First-principles data

Compound, Symmetry, Functional, Remark, Energy relative to the composition-weighted average of Sr3PbO and Ca3PbO in their Pm-3m forms [meV atom⁻¹]
Ca2OPbSr, "P4/mmm, #123", PBE+D3(BJ), doubtful: the cell and its end members may not have kept one structure, 24.06